compound & system & theory & remark & ΔG⦵ at 25 °C [kJ/mol] \\
\hline
aqueous conversion of [Ti(H3SiO4)(OH)5]²⁻ (octahedral, singlet, ligand bound by 1 O, protonated at O ×3) to [TiO(H3SiO4)(OH)3]²⁻ (square pyramidal, singlet, ligand bound by 1 O, protonated at O ×3) & balanced by liquid water; ligand, in any protonation state: silicate & LC-ωPBE-D3(BJ)/SMD//B3LYP-D4 with no outer waters & not checked against measurements & -27.4 \\
aqueous conversion of [Hg(NH2OH)(H2O)5]²⁺ (distorted octahedral, singlet, ligand bound by 1 amine N, protonated at O on N) to [Hg(NH2OH)(H2O)3]²⁺ (tetrahedral, singlet, ligand bound by 1 amine N, protonated at O on N) & balanced by liquid water; ligand, in any protonation state: hydroxylamine & ωB97M-V/SMD//B3LYP-D4 with no outer waters & not checked against measurements & 5.2 \\
aqueous conversion of [Cu(NH2OH)(H2O)3]⁺ (roughly seesaw, singlet, ligand bound by 1 amine N, protonated at O on N) to [Cu(NH2OH)(H2O)2]⁺ (T-shaped, singlet, ligand bound by 1 amine N, protonated at O on N) & balanced by liquid water; ligand, in any protonation state: hydroxylamine & LC-ωPBE-D3(BJ)/SMD//B3LYP-D4 with no outer waters & not checked against measurements & -7.4 \\
aqueous conversion of [MoCl3(OH)2(H2O)]⁻ (octahedral, triplet) to [MoOCl3(H2O)2]⁻ (octahedral, singlet) & equation balanced using liquid H2O & ωB97M-V/SMD//B3LYP-D4 with 12 explicit outer waters and a learned potential's vibrations & not checked against measurements; unsure by about 10 kJ/mol & 8.0 \\
aqueous conversion of [WO3(C6H4O2)(H2O)]²⁻ (distorted octahedral, singlet, ligand bound by 2 phenolic O) to [WO3(C6H4O2)]²⁻ (trigonal bipyramidal, singlet, ligand bound by 2 phenolic O) & balanced by liquid water; ligand, in any protonation state: catecholate & LC-ωPBE-D3(BJ)/SMD//B3LYP-D4 with no outer waters & not checked against measurements & -11.9 \\
aqueous conversion of [Cd(C6H4N3)(H2O)5]⁺ (octahedral, singlet, ligand bound by 1 ring N) to [Cd(C6H4N3)(H2O)4]⁺ (trigonal bipyramidal, singlet, ligand bound by 1 ring N) & balanced by liquid water; ligand, in any protonation state: benzotriazole & ωB97M-V/SMD//B3LYP-D4 with no outer waters & not checked against measurements & 7.5 \\
aqueous conversion of [CuBr(H2O)4]⁺ (square pyramidal, doublet) to [CuBr(H2O)5]⁺ (octahedral, doublet) & equation balanced using liquid H2O & r2SCAN-D4/SMD//B3LYP-D4 with no outer waters & not checked against measurements & 5.2 \\
aqueous conversion of [Cu(H3SiO4)2(H2O)4] (octahedral, doublet, ligand bound by 2 O, protonated at O ×6) to [Cu(H3SiO4)2(H2O)2] (square planar, doublet, ligand bound by 2 O, protonated at O ×6) & balanced by liquid water; ligand, in any protonation state: silicate & r2SCAN-D4/SMD//B3LYP-D4 with no outer waters & not checked against measurements & -14.6 \\
aqueous conversion of [RuF2(OH)2(H2O)2]⁻ (octahedral, doublet) to [RuF2(OH)2]⁻ (square planar, quartet) & equation balanced using liquid H2O & PBE0-D3(BJ)/SMD//B3LYP-D4 with no outer waters & not checked against measurements & -29.6 \\
aqueous conversion of [Zn(C5H8NO2)(H2O)4]⁺ (octahedral, singlet, ligand bound by 1 amine N and 1 carboxyl O) to [Zn(C5H8NO2)(H2O)3]⁺ (trigonal bipyramidal, singlet, ligand bound by 1 amine N and 1 carboxyl O) & balanced by liquid water; ligand, in any protonation state: L-prolinate & r2SCAN-D4/SMD//B3LYP-D4 with no outer waters & not checked against measurements & 4.4 \\
the aqueous conversion of [Fe(NH3)6]²⁺ (octahedral, quintet) to [Fe(NH3)6]²⁺ (octahedral, singlet) & - & PBE0-D3(BJ)/SMD//B3LYP-D4 with no outer waters & not checked against measurements & 84.1 \\
the aqueous conversion of [Zr(C2H2O3)(OH)2(H2O)3] (distorted pentagonal bipyramidal, singlet, ligand bound by 1 alcohol O and 1 carboxyl O) to [Zr(C2H2O3)(OH)2(H2O)2] (octahedral, singlet, ligand bound by 1 alcohol O and 1 carboxyl O) & balanced by liquid water; ligand, in any protonation state: glycolate & LC-ωPBE-D3(BJ)/SMD//B3LYP-D4 with no outer waters & not checked against measurements & -15.4 \\
aqueous conversion of [ZrCl3(OH)2(H2O)]⁻ (octahedral, singlet) to [ZrCl3(OH)2(H2O)2]⁻ (pentagonal bipyramidal, singlet) & equation balanced using liquid H2O & r2SCAN-D4/SMD//B3LYP-D4 with no outer waters & not checked against measurements & 35.4 \\
aqueous conversion of [CeCl(OH)(H2O)6]⁺ (dodecahedral, doublet) to [CeCl(OH)(H2O)4]⁺ (octahedral, doublet) & equation balanced using liquid H2O & r2SCAN-D4/SMD//B3LYP-D4 with no outer waters & not checked against measurements; Ce's f orbital was held fixed, which can move it by several kJ/mol & 13.9 \\
aqueous conversion of [Hf(C2H4NO2)2(OH)2(H2O)] (pentagonal bipyramidal, singlet, ligand bound by 2 amine N and 2 carboxyl O) to [Hf(C2H4NO2)(C2H5NO2)(OH)3] (octahedral, singlet, ligand bound by 1 amine N and 2 carboxyl O, protonated at amine N) & balanced by liquid water; ligand, in any protonation state: glycinate & ωB97M-V/SMD//B3LYP-D4 with no outer waters & not checked against measurements & 2.0 \\
aqueous conversion of [BaF(OH)(H2O)7] (distorted tricapped trigonal prismatic, singlet) to [BaF(OH)(H2O)5] (capped trigonal prismatic, singlet) & equation balanced using liquid H2O & PBE0-D3(BJ)/SMD//B3LYP-D4 with no outer waters & not checked against measurements & -9.8 \\
the aqueous conversion of [Cu(S2O3)(H2O)3] (square pyramidal, doublet, ligand bound by 1 S and 1 sulfuryl O) to [Cu(S2O3)(H2O)5] (octahedral, doublet, ligand bound by 1 S) & balanced by liquid water; ligand, in any protonation state: thiosulfate & ωB97M-V/SMD//B3LYP-D4 with no outer waters & not checked against measurements & 20.7 \\
aqueous conversion of [Zr(CH3O3S)(OH)3(H2O)2] (distorted octahedral, singlet, ligand bound by 1 sulfuryl O) to [Zr(CH3O3S)(OH)3(H2O)] (trigonal bipyramidal, singlet, ligand bound by 1 sulfuryl O) & balanced by liquid water; ligand, in any protonation state: methanesulfonate & PBE0-D3(BJ)/SMD//B3LYP-D4 with no outer waters & not checked against measurements & 16.3 \\
aqueous conversion of [Y(NH2OH)(H2O)7]³⁺ (square antiprismatic, singlet, ligand bound by 1 O on N, protonated at amine N) to [Y(NH2OH)(H2O)8]³⁺ (tricapped trigonal prismatic, singlet, ligand bound by 1 O on N, protonated at amine N) & balanced by liquid water; ligand, in any protonation state: hydroxylamine & r2SCAN-D4/SMD//B3LYP-D4 with no outer waters & not checked against measurements & 8.3 \\
aqueous conversion of [Nb(O2)3(H2O)]⁻ (roughly capped octahedral, singlet, ligand bound by 6 O) to [Nb(O2)3(H2O)2]⁻ (dodecahedral, singlet, ligand bound by 6 O) & balanced by liquid water; ligand, in any protonation state: peroxide & LC-ωPBE-D3(BJ)/SMD//B3LYP-D4 with no outer waters & not checked against measurements & 11.3 \\
aqueous conversion of [MoO2(C2H4NO2)(OH)(H2O)] (distorted octahedral, singlet, ligand bound by 1 O on N and 1 carbonyl O, protonated at amide N) to [MoO2(C2H4NO2)(OH)] (square pyramidal, singlet, ligand bound by 1 O on N and 1 carbonyl O, protonated at amide N) & balanced by liquid water; ligand, in any protonation state: acetohydroxamate & ωB97M-V/SMD//B3LYP-D4 with no outer waters & not checked against measurements & 0.8 \\
aqueous conversion of [Fe(C2H8N2)(OH)(H2O)3]²⁺ (octahedral, sextet, ligand bound by 2 amine N) to [Fe(C2H8N2)(OH)(H2O)2]²⁺ (trigonal bipyramidal, sextet, ligand bound by 2 amine N) & balanced by liquid water; ligand, in any protonation state: ethylenediamine & PBE0-D3(BJ)/SMD//B3LYP-D4 with no outer waters & not checked against measurements & 16.4 \\
the aqueous conversion of [Co(C2H8N2)(OH)(H2O)3]⁺ (octahedral, quartet, ligand bound by 2 amine N) to [Co(C2H8N2)(OH)(H2O)2]⁺ (trigonal bipyramidal, quartet, ligand bound by 2 amine N) & balanced by liquid water; ligand, in any protonation state: ethylenediamine & ωB97M-V/SMD//B3LYP-D4 with 12 explicit outer waters and a learned potential's vibrations & not checked against measurements; unsure by about 10 kJ/mol & 9.0 \\
aqueous conversion of [Co(C2H4NO2)(H2O)4]⁺ (octahedral, quartet, ligand bound by 1 amine N and 1 carboxyl O) to [Co(C2H4NO2)(H2O)3]⁺ (trigonal bipyramidal, quartet, ligand bound by 1 amine N and 1 carboxyl O) & balanced by liquid water; ligand, in any protonation state: glycinate & LC-ωPBE-D3(BJ)/SMD//B3LYP-D4 with no outer waters & not checked against measurements & 11.8 \\